Computed values

According to RPBE//rev-vdW-DF2, SiHCl3* dissociation into SiHCl2* and Cl* on the Si-terminated C49-TiSi2(021) surface (a < c < b) (remark: not checked against measurements) has a surface reaction energy ΔE, each adsorbate in its own cell of -0.69 eV.
According to rev-vdW-DF2, the reaction Nb(Cp)* + H* → Nb* + CpH* on Si-terminated NbSi2(10-12) (remark: this method puts whole depositions too far uphill; the surface itself rearranges) has a surface reaction energy ΔE, each adsorbate in its own cell of 2.09 eV.
According to rev-vdW-DF2, the fragmentation of Rh(111)-bound SiN(C(CH3)(NCH3))(CH3) into adsorbed atomic silicon and adsorbed N,N'-dimethylacetamidinate (Me-amd) (Me-amd: N,N'-dimethylacetamidinate) (remark: not checked against measurements) has a surface reaction energy ΔE, each adsorbate in its own cell of -0.07 eV.
At the RPBE//rev-vdW-DF2 level, the reaction Mo(CH2CHCH2)Cp(CO)* → MoCp(CO)* + CH2CHCH2* on Mo(110) (remark: this method puts whole depositions too far uphill; close to its periodic image, so may depend on the cell's size) shows a surface reaction energy ΔE, each adsorbate in its own cell of -0.10 eV.
At the rev-vdW-DF2 level, the reaction Ir(acac)(CO)2* + O* → Ir(CH3C(O)CC(CH3)O)(CO)2* + OH* on Ir(211) (acac: acetylacetonate) (remark: this method puts whole depositions too far uphill) shows a surface reaction energy ΔE, each adsorbate in its own cell of -0.17 eV.
At the optB88-vdW//rev-vdW-DF2 level, the reaction CH3C(C)CHC(CH2)CH3* + O* → CH3C(C)CHC(CH)CH3* + OH* on Ru(0001) (remark: not checked against measurements) shows a surface reaction energy ΔE, each adsorbate in its own cell of 0.28 eV.
At the optB88-vdW//rev-vdW-DF2 level, the reaction CO* → C* + O* on Si-terminated MnP-type RhSi(011) (axes b < a < c) (remark: not checked against measurements) shows a surface reaction energy ΔE, each adsorbate in its own cell of 1.50 eV.
At the rev-vdW-DF2//r2SCAN+rVV10 level, the reaction Si-H* + Hf(NEtMe)4 → Si-NEtMe* + HfH(NEtMe)3 (Hf(NEtMe)4 = tetrakis(ethylmethylamido)hafnium) on H-capped silicon (100)-(2×1) surface, one H on each atom of the dimers (surface cell area 1.18 nm²) (remark: not checked against measurements) shows a ΔE_rxn (separated reactants → adsorbed products) of -0.39 eV, a reaction energy from the separated reactants to the separated products of 0.37 eV and an energy cost of desorbing the volatile by-product of 0.76 eV.
At the optB88-vdW//r2SCAN+rVV10 level, the reaction [C2H3O2]* + Ru(chd)(CO)3 → [C2H3O2]Ru(chd)(CO)2* + CO (Ru(chd)(CO)3 = tricarbonyl(1,3-cyclohexadiene)ruthenium) at a full inhibitor layer of acetic acid (bound by AcOH + OH* → C2H3O2* + H2O; 3.4 per nm²) on amorphous SiO2 with 4.1 OH per nm² (1.45 nm² cell) (remark: not checked against measurements; one patch of a glass that a learned potential made; the slab has a lower form) shows a ΔE_rxn (separated reactants → adsorbed products) of 0.32 eV and a reaction energy from the separated reactants to the separated products of 0.65 eV.
At the HSE06-D3(BJ)//r2SCAN+rVV10 level, the reaction O-H* + Ru(EtCp)2 → O-Ru(EtCp)* + EtCpH (Ru(EtCp)2 = bis(ethylcyclopentadienyl)ruthenium) at a full inhibitor layer of (dimethylamino)trimethylsilane (bound by SiMe3(NMe2) + H* → SiC3H9* + C2H7N; 2.7 per nm²) on OH-terminated a-WO3 (4.1 OH/nm²) as a model for tungsten native oxide (surface cell area 1.46 nm²) (remark: not checked against measurements; one patch of a glass that a learned potential made) shows a ΔE_rxn (separated reactants → adsorbed products) of 2.74 eV and a reaction energy from the separated reactants to the separated products of 3.28 eV.
At the optB88-vdW//rev-vdW-DF2 level, the decomposition of surface-bound CH3N(CH2)CH2O to surface-bound CH3N(CH2)CH2 and oxygen adatom on Cu(111) (remark: not checked against measurements) shows a surface reaction energy ΔE, each adsorbate in its own cell of 0.57 eV.
At the rev-vdW-DF2//r2SCAN+rVV10 level, the reaction SiMe2(NMe2)2 → SiC6H18N2(H)* (in which the surface's O-H bond parts, with what it took from the surface in brackets; SiMe2(NMe2)2 = bis(dimethylamino)dimethylsilane) on TiN(111), with a full layer of O in the places of the next N, and H on one O in three (0.93 nm² cell) (remark: not checked against measurements) shows a ΔE_rxn (separated reactants → adsorbed products) of -1.16 eV.
At the optB88-vdW//rev-vdW-DF2 level, SiH3CH2CHCH2(ads) → SiH2CH2CHCH2(ads) + H(ads) on Si-terminated CoSi2(111) (remark: not checked against measurements) shows a surface reaction energy ΔE, each adsorbate in its own cell of -0.85 eV.
According to HSE06-D3(BJ)//r2SCAN+rVV10, the reaction Mo(NMe2)4 → Mo(NMe2)3* + NMe2* (with one of the surface's OH pulled off it and onto the Mo in the product's settled form, so that the unit has no bond to the surface; Mo(NMe2)4 = tetrakis(dimethylamido)molybdenum) on amorphous Al2O3 with 7.2 OH per nm² (1.11 nm² cell) (remark: not checked against measurements; a product has no bond to the surface, and might desorb; one patch of a glass that a learned potential made; other bonds change too; the slab has a lower form) has a reaction energy with the products still adsorbed and the surface annealed, referenced to the separated reactants of -0.77 eV.
According to RPBE//rev-vdW-DF2, the reaction Ta(NH2)* → Ta* + NH2* on N-terminated ε-TaN(10-11) (remark: this method puts whole depositions too far uphill) has a surface reaction energy ΔE, each adsorbate in its own cell of 0.25 eV.
According to rev-vdW-DF2//r2SCAN+rVV10, the reaction N-H* + MoCl5 → N-MoCl4* + HCl at a full inhibitor layer of butanoic acid (bound by nPrCOOH + NH2* → C4H7O2* + NH3; 4.3 per nm²), less one molecule per cell, on a-Si3N4 slab terminated by NH2 (4.3 nm⁻²) and NH (4.3 nm⁻²) (surface cell area 1.16 nm²) (remark: not checked against measurements; its edge-sharing tetrahedra may be unusually reactive; one patch of a glass that a learned potential made; the separated products may be too high; the slab has a lower form) has a reaction energy from the separated reactants to the separated products of 0.97 eV.
According to r2SCAN+rVV10//rev-vdW-DF2, the reaction CH3NH2* → CH3* + NH2* on Si-terminated PtSi(011) (axes b < a < c) (remark: not checked against measurements) has a surface reaction energy ΔE, each adsorbate in its own cell of -1.47 eV.
According to r2SCAN+rVV10, the etch step *ReCl2 + *Cl → ReCl3(g) (the Re is an adatom, and takes Cl from the terrace) on Re(0001) with 1.0 Cl per nm² on its terrace (1.05 nm² cell) (remark: not checked against measurements) has a reaction energy to the adsorbed products, before desorption of 1.05 eV.
According to r2SCAN+rVV10, the reaction MoO2Cl2 → MoO2Cl* + Cl* at a full inhibitor layer of (dimethylamino)trimethylsilane (bound by SiMe3(NMe2) → SiC5H14N* + ½ H2; 2.0 per nm²) on bare Co(0001) (1.47 nm² cell) (remark: not checked against measurements) has a ΔE_rxn (separated reactants → adsorbed products) of -3.03 eV.
At the rev-vdW-DF2 level, the H-loss step CH2CHC* → CHCHC* + H* on the ScSi(010) slab (Sc/Si-terminated, bulk cell edges c < a < b) (remark: not checked against measurements) shows a surface reaction energy ΔE, each adsorbate in its own cell of -0.19 eV.
At the rev-vdW-DF2 level, the reaction W(C6H6)2* + O* → W(cyclo[CCHCHCHCHCH])(C6H6)* + OH* on W(110) (remark: this method puts whole depositions too far uphill) shows a surface reaction energy ΔE, each adsorbate in its own cell of -3.38 eV.
According to r2SCAN+rVV10//rev-vdW-DF2, CH2CCHCCH* → CH2CCHC* + CH* on Al-terminated θ-CuAl2(001) (remark: not checked against measurements; the surface itself rearranges) has a surface reaction energy ΔE, each adsorbate in its own cell of -0.50 eV.
According to optB88-vdW//rev-vdW-DF2, the reaction BC* → B* + C* on Ni-terminated δ-Ni2Si(100) (axes b < a < c) (remark: not checked against measurements) has a surface reaction energy ΔE, each adsorbate in its own cell of 0.72 eV.
At the r2SCAN+rVV10 level, the reaction Mg(C5H5)2(g) → MgC5H5* + C5H5* (dissociative adsorption; MgC5H5 goes to the N atom and C5H5 to the In atom) at two bonded surface atoms (bare In and bare N) on InN(10-10) surface without adsorbates (1.61 nm² supercell) (remark: not checked against measurements) shows a reaction energy relative to the separated reactants of -2.71 eV.
According to optB88-vdW//rev-vdW-DF2, the reaction SiH3* → SiH2* + H* on Co/Si-terminated CoSi(100) (remark: not checked against measurements) has a surface reaction energy ΔE, each adsorbate in its own cell of 0.09 eV.
At the optB88-vdW//rev-vdW-DF2 level, AlBrCl3_ad → AlBrCl2_ad + Cl_ad on Al-terminated γ-TiAl (110) (remark: this method puts whole depositions too far uphill) shows a surface reaction energy ΔE, each adsorbate in its own cell of -0.28 eV.
According to HSE06-D3(BJ)//r2SCAN+rVV10, the reaction SiH2Cl* + H* → SiH2* + HCl(g) (elimination from an adsorbed fragment; the group's Cl leaves with the other site's H, and its Si atom bonds to that site) at two neighbouring atoms of a step's edge (C-SiH2Cl and C-H) on otherwise H-covered 4H-SiC(0001) with bilayer steps (2.62 nm² cell) (remark: not checked against measurements; the reference surface relaxed to a lower form) has a ΔE_rxn (separated products) of 3.31 eV, a reaction energy to the adsorbed products, before desorption of 3.05 eV and an energy needed to release the adsorbed product into the gas phase of 0.26 eV.
According to optB88-vdW//rev-vdW-DF2, the reaction SiH* → H* + Si* on Si-terminated hexagonal MoSi2(10-11) (remark: not checked against measurements) has a surface reaction energy ΔE, each adsorbate in its own cell of -0.17 eV.
According to rev-vdW-DF2//r2SCAN+rVV10, the reaction N-H* + HfCp2Cl2 → N-Hf(C5H5)Cl2* + CpH (with that N pulled off the surface, so that the unit has no bond to the surface; HfCp2Cl2 = dichlorobis(cyclopentadienyl)hafnium) on (3 NH2 + 1 NH3) per 4 top Al atoms on AlN(0001) (surface cell area 1.00 nm²) (remark: not checked against measurements; a product has no bond to the surface, and might desorb; the polar slab has an unscreened field) has a ΔE_rxn (separated reactants → adsorbed products) of 1.37 eV, a reaction energy from the separated reactants to the separated products of 1.76 eV and an energy cost of desorbing the volatile by-product of 0.38 eV.
According to rev-vdW-DF2, the surface reaction RhHF5(ads) + H(ads) → RhF5(ads) + H2(ads) on Al/Rh-terminated RhAl(110) (remark: this method puts whole depositions too far uphill; the surface itself rearranges) has a surface reaction energy ΔE, each adsorbate in its own cell of -1.20 eV.
According to optB88-vdW//rev-vdW-DF2, CH3(ads) → CH2(ads) + H(ads) on Si-terminated Mo3Si(110) (remark: not checked against measurements) has a surface reaction energy ΔE, each adsorbate in its own cell of 0.71 eV.
At the optB88-vdW//rev-vdW-DF2 level, the reaction CH3N(CH2)CH2CH2N(CH3)CH3* → CH3N(CH)CH2CH2N(CH3)CH3* + H* on Al/Ni-terminated NiAl(110) (remark: not checked against measurements) shows a surface reaction energy ΔE, each adsorbate in its own cell of 0.22 eV.